| formula | system | theory | remark | In 3d XPS BE shift variability between sites where the probed atom is In (1 SD, n = 4) [eV] |
|---|---|---|---|---|
| amorphous InGaZnO4 with a low mass density of 4.75 g cm⁻³ | nearest metal to an H on metal at an O vacancy holding one H (charge -1; with two electrons trapped on metals) | HSE06 ΔSCF on r2SCAN geometries | not checked against measurements; a learned potential made the glass; some sites may ionize in a larger cell; some sites aren't minima in HSE06; most sites are probably less stable than at charge +1 | 0.37 |